r2SCAN on r2SCAN+rVV10 geometries predicts that a surface N atom (bonded to 2 H and Si; accepting an H bond from N, donating an H bond to N; 1.0 Å below the surface's top heavy atom; one of 5 alike) of amorphous Si3N4 with 4.3 NH2 and 4.3 NH per nm² (remark: one small patch, and a learned potential made the glass; the surface is metastable, as it has a lower form) has a Bader atomic charge q(N) in the electronic ground state of -1.65 e, a QTAIM charge of N in the presence of the core hole, including the hole's charge of -1.42 e and a range of initial-state N 1s core-level shifts among like atoms (max − min) of 0.66 eV. r2SCAN on r2SCAN+rVV10 geometries gives a surface N atom (bonded to 4 Al; 0.8 Å below the surface's top heavy atom; one of 6 alike) of clean AlN(10$\bar{1}$0) surface a Bader atomic charge q(N) in the electronic ground state of -2.42 e and a QTAIM charge of N in the presence of the core hole, including the hole's charge of -1.79 e. r2SCAN on r2SCAN+rVV10 geometries predicts that an N atom (in C6H18N3Si; bonded to 2 C and Si; one of 2 alike) of the adsorbed product of the step O-H* + SiH(NMe2)3 → O-Si(NMe2)3* + H2 on α-cristobalite SiO$_{2}$(101) with 4.9 Q³ silanols/nm² (adsorption density 0.61 nm⁻²) (remark: the product may have lower forms) has a Bader atomic charge q(N) in the electronic ground state of -1.58 e, a QTAIM charge of N in the presence of the core hole, including the hole's charge of -1.34 e and an adsorbate's uptake of Bader electrons in response to core ionisation (overstates the charge transfer) of 0.08. r2SCAN meta-GGA gives P incorporated on the Ga sublattice in wurtzite GaN (charge state +2) an average Bader charge of 4 N atoms 1.7 Å from the defect center of -1.83 e and an average Bader charge of 11 Ga atoms 3.2 Å from the defect center of 1.62 e.